First-principles data

gallium monosulfide, substitutional Te impurity at the S site in a sheet, 1 of 18 replaced | SevenNet-l3i5 (machine-learned potential) | energy of substitution: 0.8 eV
ZnCdAs4 (F222), substitutional P impurity at the As site, 1 of 16 replaced | GGA-PBE | energy of substitution: 0.0 eV
Mo3WS7Te (P3m1), substitutional vanadium impurity at the Mo site (site 3 of 3), 1 of 9 replaced | PET-OMat-S+D3(BJ) (machine-learned potential) | energy of substitution: -0.1 eV
ZnIn2S4 (P63mc), Fe substituting for Zn, 1 in 6 | PET-OMat-S (machine-learned potential) (remark: doubtful: it includes the strain energy of another functional's geometry) | energy of substitution: 0.9 eV